Calculated properties

* amorphous SiO2 with 4.1 OH per nm², (2,4-dimethylpentadienyl)(ethylcyclopentadienyl)ruthenium adsorbed on a full inhibitor layer of bis(dimethylamino)dimethylsilane (bound by SiMe2(NMe2)2 + H* → SiC4H12N* + C2H7N; 2.1 per nm²), 1.45 nm² cell: r2SCAN+rVV10 (remark: not checked against measurements; one patch of a glass that a learned potential made; the slab has a lower form) energy change on adsorption of the intact molecule (negative if bound) -0.81 eV
* β-Si3N4(0001) with surface group densities of 6.0 nm⁻² (OH) and 6.0 nm⁻² (NH), H2O adsorbed on a full inhibitor layer of bis(dimethylamino)dimethylsilane (bound by SiMe2(NMe2)2 + H* → SiC4H12N* + C2H7N; 2.0 per nm²), slab cell with a surface area of 1.50 nm²: r2SCAN+rVV10 (remark: this method missed its lab check on layers' densities and losses; the slab has a lower form) energy change on adsorption of the intact molecule (negative if bound) -0.44 eV